Simulation summary

Compound	Symmetry	Method	Computed VBM–CBM gap [eV]	measured
PbS	P63/mmc	r2SCAN0	1.08	PbS (cubic, Fm-3m): band gap 0.41 eV (298 K)
Pu4SbP3	Pm-3m	r2SCAN	0.00	-